ScZrZn2(110) slab in P4/mmm, tetragonal, 11.5 Å film by HSE (remark: doubtful: it includes the strain energy of another functional's geometry) => surface formation energy 1.59 J m-2
CaPtAl(10-10) slab in P-62m, hexagonal, 17.8 Å film by r²SCAN => surface formation energy 1.07 J m-2
ScHfIr2(110) slab in P4/mmm, tetragonal, 11.0 Å film by TM (remark: doubtful: it includes the strain energy of another functional's geometry) => surface formation energy 2.26 J m-2
Hf2Co2Au(100) slab in P4/mbm, tetragonal, 10.4 Å film by r2SCAN+rVV10 (remark: doubtful: it includes the strain energy of another functional's geometry) => surface formation energy 2.46 J m-2
TaCo6Si6(10-11) slab in P6/mmm, hexagonal, 10.9 Å film by BEEF-vdW (remark: doubtful: it includes the strain energy of another functional's geometry) => surface formation energy 2.24 J m-2
Bi2S3 in R-3c, (0001) surface, 12.4 Å film by LDA => surface formation energy 0.46 J m-2
CaRuIrSi2(100) slab in I-4m2, tetragonal, 6.2 Å film by HSE12s (remark: doubtful: it includes the strain energy of another functional's geometry) => surface formation energy 2.13 J m-2
Nb2FePd(110) slab in P4/mmm, tetragonal, 6.0 Å film by HISS (remark: doubtful: it includes the strain energy of another functional's geometry) => surface formation energy 2.30 J m-2